Simulation summary

Re₂S₃Se, nanosheet; r²SCAN (remark: doubtful); work function Φ 4.44 eV
BaSrNb$_2$O$_6$ (P4/mmm, #123); GGA-PBE (remark: without LO-TO splitting); highest optical phonon frequency at Γ 628 cm^-1
SrAl$_2$SnO$_6$ (Imm2, #44), external pressure of 3 GPa; rigid-ion Morse (force field); cell volume per atom 10.4 Å³/atom
LiAlHf$_2$O$_6$ (Pmm2, #25), lattice parameters set to LiAlTi$_2$O$_6$ values; HSE; computed energy band gap 4.36 eV
wurtzite CdTe (P6$_3$mc, #186); GGA-PBE; bulk elastic modulus 35 GPa; vs experiment: CdTe (cubic ZnS type, F-43m): bulk modulus = 42 GPa (mean cation polyhedral modulus, equals crystal's by symmetry)
Pb10S9Se (C2/m); PET-OMAD-S (machine-learned potential); cell volume per atom 26.0 Å³/atom
V2IrIn3 (P63/mmc); GGA-PBE; largest on-site spin moment 2.200 Bohr magnetons
Mn$_2$PI (P-6m2, #187); GGA-PBE (remark: not the ground state); enthalpy of formation -0.05 eV per atom
MoSSe, 2D sheet; HSE (remark: doubtful); electron affinity 4.20 eV
SnCdO$_2$ (P4mm, #99), lattice parameters set to SnZnO$_2$ values; PBE+D3; hole conductivity effective mass (directional harmonic mean) 0.623 m₀
Ca$_4$ZnO$_5$ (I4/mmm, #139), uniaxial ε_[001] = +1.6%, ε$_⊥$ = 0; PET-OMat-S (machine-learned potential); strain-induced change in total energy 2.036 meV/atom; uniaxial stress (+ tensile, − compressive) 2.927 GPa
Li2ScInO4 (I-4m2); SevenNet-l3i5 (machine-learned potential); cell volume per atom 10.9 Å³/atom
ordered Mg$_{0.5}$Zn$_{0.5}$O (R-3m, #166), uniaxial strain ε = -0.8% along [1-100]; rev-vdW-DF2; strain-induced change in total energy 0.458 meV/atom; uniaxial stress (+ tensile, − compressive) -1.854 GPa
YAl$_4$GaN$_6$ (P3m1, #156); LDA; mass density 4.236 g/cm^3; average nearest-neighbor distance 1.914 Å; a-axis lattice constant 3.187 Å; cell length c 15.63 Å; ⟨d⟩ from the Y site to its 4 NNs 2.150 Å
CoTi$_3$O$_7$ (R-3, #148); PBE+U; largest on-site spin moment 2.700 Bohr magnetons
ZrCd$_3$ (I4/mmm, #139), lattice parameters set to ZrAl$_3$ values; r²SCAN; electronic density of states near the Fermi level (within about 0.2 eV) 0.588 states/eV per atom